Computed values

r2SCAN+SOC gives Ti₃AlSi (space group Pm-3m) a density of states within about 0.2 eV of the Fermi energy of 0.777 states/eV per atom. PBEsol gives MgFeF₄ (space group Cmmm) (-0.75% [001] uniaxial strain) a theoretical energy gap of 0.00 eV. PW91+SOC predicts that a two-dimensional (2D) nanosheet of ReSTe (remark: doubtful) has a work function of 3.87 eV. AM05 gives Bi₃N₅ (space group Imm2) (remark: doubtful: it includes the strain energy of another functional's geometry) an enthalpy of formation of 1.29 eV atom⁻¹.